Simulation summary

We ran r²SCAN+U on CeBrCl₂ (P2₁/m) and found that its E_f is -2.6 eV/atom.